Calculated properties

At the r²SCAN level, intermetallic ScPtCu2 [#59] shows an elastic constant C11 of 244 GPa, an elastic constant C12 of 119 GPa, an elastic constant C13 of 98.0 GPa, an elastic constant C22 of 213 GPa, an elastic constant C23 of 110 GPa and an elastic constant C33 of 184 GPa.
According to r²SCAN, ScRh2Ge (scandium rhodium germanide) [#123] has an unscreened Drude plasma energy of 4.53 eV, a smallest eigenvalue of the unscreened plasma frequency tensor of 3.10 eV, a lowest bulk plasmon energy of 15.63 eV, a solar absorptance α_s (opaque) of 46 %, a visible light transmittance of a 10 nm film of 22 % and a width of the hyperbolic region of 0.00 eV.
At the r2SCAN+rVV10 level, FrAuNpSe3 (francium gold neptunium selenide) [#63] shows a 300 K effective density of valence-band states N_V of 3.7e+19 per cm³, an energy offset ΔE to the next same-spin valence band of 0.21 eV and a separation of the valence-band edges of the two spin channels of 0.04 eV.
At the r²SCAN level, Sr2CaTeO6 [#14] shows a shear modulus of 64.6 GPa, a tensile modulus of 165 GPa, a Poisson's ratio of 0.27, a density of 5.23 g/cm^3, an incompressibility K of 121 GPa and an elastic anisotropy index Aᵁ of 0.18.